Calculated properties

DFT (r2SCAN) predicts that bcc Mo Σ3 (112)[1-10] symmetric tilt grain boundary containing F solute (substituting on the most open Mo site, one solute atom per 0.73 nm²) (remark: this method missed its lab check; the solute relaxes over 1 Å off that site) has a dopant or impurity segregation energy, bulk Mo substitutional site as zero (negative if trapped) of -0.02 eV.